## ordered K$_{0.75}$Li$_{0.25}$F (space group Pm$\bar{3}$m)
GGA-PBEsol results
remark: doubtful: the cell and its end members may not have kept one structure
energy of mixing from LiF and KF in the Fm-3m structure: 160.9 meV/atom